First-principles data

Within r2SCAN+rVV10, Li2BaCl4 (space group I-42d) is found to have a calculated least direct gap of 6.18 eV.